First-principles data

Within HSE06, interstitial H near the interface of Si2N2O on Si(001) (0.1 Å into the amorphous Si2N2O from interface 2, bonded to 1 N at charge +1, bonded to 1 Si at charge -1) (remark: one site in one model; one charge is only metastable; its depth differs with its charge; this method missed its lab check; includes rebonding) is found to have a vertical trap level ET − EV(Si) for charge 0 → +1 of 0.03 eV, a relaxation energy after the vertical transition from charge 0 to +1 of 1.45 eV and a configuration-coordinate difference ΔQ between the +1 and 0 charge states of 6.1 amu^½ Å.

Within HSE06, the O interstitial near the interfaces of a Hf0.5Zr0.5O2/SiO2/Si(001) gate stack (amorphous SiO2 side, 0.9 Å from Si/SiO2 interface 1 at the upper Si(001) face, +1 charge state bonded to 2 Si, -2 state to 2 Si) (remark: one site in one model; a metastable level; its rebonding leaves an atom further out short of a bond; the defect moves or rebonds away from this site; not converged with the cell's size; this method missed its lab check) is found to have a vertical trap level ET − EV(Si) for charge 0 → -1 of 0.93 eV, a relaxation energy after the vertical transition from charge 0 to -1 of 0.18 eV, a vertical trap level ET − EV(Si) for charge -1 → 0 of 0.57 eV, a relaxation energy after the vertical transition from charge -1 to 0 of 0.17 eV and a configuration-coordinate difference ΔQ between the 0 and -1 charge states of 1.9 amu^½ Å.

an O vacancy near an interface of the Al2O3/SiO2/Si(001) stack (1.4 Å into amorphous SiO2 from interface 4, the lower (001) face of Si against SiO2, site bonded to 2 Si) was studied in HSE06 (remark: one site in one model; one charge is only metastable; this method missed its lab check), where its vertical trap level ET − EV(Si) for charge -1 → 0 equals 1.02 eV, its relaxation energy after the vertical transition from charge -1 to 0 equals 0.49 eV and its configuration-coordinate difference ΔQ between the 0 and -1 charge states equals 4.5 amu^½ Å.

Within HSE06, an O vacancy near the interface of HfO2/SiO2 on Si(110) (0.2 Å into the amorphous SiO2 from interface 1, the upper (110) face of Si against SiO2, at a site bonded to 2 Si) (remark: one site in one model; a metastable level; not converged with the cell's size; this method missed its lab check) is found to have a vertical trap level ET − EV(Si) for charge +2 → +1 of 0.42 eV, a relaxation energy after the vertical transition from charge +2 to +1 of 0.22 eV, a vertical trap level ET − EV(Si) for charge +1 → +2 of -0.08 eV, a relaxation energy after the vertical transition from charge +1 to +2 of 0.28 eV and a configuration-coordinate difference ΔQ between the +2 and +1 charge states of 2.7 amu^½ Å.

Within HSE06, an O vacancy near the nitrided SiO2/Si(001) interface (site in the amorphous SiO2 film, 2.7 Å off interface 1, CN = 2 (Si)) (remark: one site in one model; one charge is only metastable; this method missed its lab check; includes rebonding) is found to have a vertical trap level ET − EV(Si) for charge +1 → 0 of 0.42 eV, a relaxation energy after the vertical transition from charge +1 to 0 of 2.01 eV and a configuration-coordinate difference ΔQ between the +1 and 0 charge states of 11.9 amu^½ Å.